First-principles data

According to optB88-vdW//rev-vdW-DF2, the reaction AlH(CH3)2* → Al(CH3)2* + H* on Al/Co-terminated CoAl(110) precovered with 14.3 Al per nm² (0.91 nm² cell) (remark: the same calculation in rev-vdW-DF2 missed its lab check on clean surfaces' barriers; an adsorbed state may be short-lived) has a reverse reaction barrier with respect to separately adsorbed products of 0.05 eV.
At the r2SCAN+rVV10//rev-vdW-DF2 level, the surface reaction SiH2I2* → SiH2I* + I* on CoSi (100), Co/Si-terminated, carrying 5.1 I per nm² beforehand (surface cell area 1.17 nm²) (remark: the same calculation in rev-vdW-DF2 missed its lab check on clean surfaces' barriers; the layer rearranges into a higher form than its reference, and a lower one may exist; the search may have missed a lower arrangement of the layer; only an estimate, as no saddle converged; the slab's lower magnetic state isn't used) shows a reverse reaction barrier with respect to separately adsorbed products of 0.50 eV.
At the r2SCAN+rVV10//rev-vdW-DF2 level, the reaction N2O* → NO* + N* on Mo(110) precovered with 2.7 CH2CHCH2 per nm² (1.12 nm² cell) (remark: the same calculation in rev-vdW-DF2 missed its lab check on clean surfaces' barriers) shows a reverse reaction barrier with respect to separately adsorbed products of 2.54 eV and an apparent activation barrier, referenced to the gas-phase reactant of -2.84 eV.
At the optB88-vdW//rev-vdW-DF2 level, the reaction SiH2I2* → SiH2I* + I* on Ni/Si-terminated NiSi(111) precovered with 7.8 Ni per nm² (1.16 nm² cell) (remark: the same calculation in rev-vdW-DF2 missed its lab check on clean surfaces' barriers; a bond is so stretched that an adsorbate may be little more than its pieces; the path may rise further; only an estimate, as no saddle converged; further bonds break past the saddle) shows a reverse reaction barrier with respect to separately adsorbed products of 0.39 eV.
According to optB88-vdW//rev-vdW-DF2, the reaction AlH(CH3)2* → Al(CH3)2* + H* on Al/Sc-terminated Al3Sc(111) precovered with 10.3 Sc per nm² (1.16 nm² cell) (remark: the same calculation in rev-vdW-DF2 missed its lab check on clean surfaces' barriers; the program warned about an electronic state) has a reverse reaction barrier with respect to separately adsorbed products of 0.66 eV.
At the optB88-vdW//rev-vdW-DF2 level, adsorbed Si3H8 splitting into adsorbed SiH3SiH2 and adsorbed SiH3 on the Si-terminated (10-12) facet of NbSi2, precovered with 7.8 CH3 nm⁻² (surface cell area 1.53 nm²) (remark: the same calculation in rev-vdW-DF2 missed its lab check on clean surfaces' barriers; the surface itself rearranges; the layer rearranges into a higher form than its reference, and a lower one may exist; the saddle has no imaginary mode on a rigid slab; may include a further rebuilding of the surface; further bonds break past the saddle) shows a reverse reaction barrier with respect to separately adsorbed products of 1.50 eV.
At the rev-vdW-DF2 level, the reaction SiH4* → SiH3* + H* on Si-terminated IrSi(011) (axes b < a < c) precovered with 5.7 F per nm² (surface cell area 1.57 nm²) (remark: this method missed its lab check on clean surfaces' barriers; the surface itself rearranges; an adsorbed state may be short-lived; the layer rearranges into a lower form than its reference; the layer has a lower arrangement that the search missed; the saddle has no imaginary mode on a rigid slab) shows a reverse reaction barrier with respect to separately adsorbed products of 1.00 eV.
At the rev-vdW-DF2 level, the reaction RhCp(CO)2* → Rh(cyclo[CCHCHCHCH])(CO)2* + H* on Rh(111) precovered with 5.7 CO per nm² (surface cell area 1.57 nm²) (remark: this method missed its lab check on clean surfaces' barriers; a ligand is bound by another atom than usual; an adsorbate's ring lies on the surface, and has nearly left its metal; the barrier may be too high, as the path starts above the reactants' lowest state) shows a reverse reaction barrier with respect to separately adsorbed products of 1.27 eV.